{"compound": "In-Ga-Zn oxide (amorphous, 1:4:1 metal atomic ratio)", "system": "O atom (bonded to 1 Ga and 2 Zn; to 2 Ga and 2 Zn without the defect; 2.89 Å from the defect) at interstitial H (charge -1; as a hydroxyl; nearest metals Ga at 2.2 Å, Ga at 2.7 Å, Ga at 2.7 Å, Ga at 2.8 Å and In at 3.0 Å)", "method": "LAK on r2SCAN geometries", "remark": "such values missed their lab check; a learned potential made the glass; metals trap two of the electrons, and in HSE06 such forms are almost never as stable as charge +1; includes a lasting rearrangement of the glass", "nuclear quadrupole coupling constant C_Q of ¹⁷O [MHz]": 4.54}
{"compound": "amorphous oxide of In and Ga in the atomic ratio 1:5", "system": "O atom (bonded to 1 In and 2 Ga at 1.82 to 2.11 Å), defect-free, melt-quenched sample 7", "method": "HSE06 on r2SCAN geometries", "remark": "such values missed their lab check; a learned potential made the glass", "nuclear quadrupole coupling constant C_Q of ¹⁷O [MHz]": 6.32}
{"compound": "In-Ga-Zn oxide (amorphous, 3:1:1 metal atomic ratio)", "system": "O atom (bonded to 3 In, 1 Ga and 1 Zn; 3.99 Å from the defect) at an O vacancy holding one H (charge +1; as H on metal; the missing O was bonded to 4 In; nearest metals In at 2.1 Å, In at 2.3 Å, In at 2.3 Å, In at 2.5 Å and In at 3.1 Å)", "method": "HSE06 on r2SCAN geometries", "remark": "such values missed their lab check; a learned potential made the glass", "nuclear quadrupole coupling constant C_Q of ¹⁷O [MHz]": 1.32}
{"compound": "amorphous oxide of In and Zn in the atomic ratio 1:3", "system": "O atom (bonded to 1 In and 3 Zn; 3.24 Å from the defect) at interstitial H (charge -1; as a hydroxyl; nearest metals Zn at 2.2 Å, Zn at 2.4 Å, Zn at 2.5 Å, Zn at 2.5 Å and Zn at 2.6 Å)", "method": "LAK on r2SCAN geometries", "remark": "such values missed their lab check; a learned potential made the glass; it may ionize in a larger cell; metals trap two of the electrons, and in HSE06 such forms are almost never as stable as charge +1", "nuclear quadrupole coupling constant C_Q of ¹⁷O [MHz]": 3.05}